Computed values

With r2SCAN+rVV10, we obtain for palladium incorporated on the bismuth sublattice (Pd<sub>Bi</sub>) in rhombohedral bismuth triselenide (space group #166) (remark: this charge state isn't settled) a nearest-neighbour Pd–Se distance, charge state -1 of 2.50 Å and a distance of the Pd atom from the lattice site, charge -1 of 0.33 Å.
With HSE06, we obtain for palladium incorporated on the molybdenum sublattice (Pd<sub>Mo</sub>) in 2H-molybdenum diselenide (remark: this charge state isn't settled) a nearest-neighbour Pd–Se distance, charge state +1 of 2.44 Å, a distance of the Pd atom from the lattice site, charge +1 of 0.41 Å, a nearest-neighbour Pd–Se distance, charge state 0 of 2.41 Å, a distance of the Pd atom from the lattice site, charge 0 of 0.59 Å, a nearest-neighbour Pd–Se distance, charge state -1 of 2.41 Å and a distance of the Pd atom from the lattice site, charge -1 of 0.62 Å.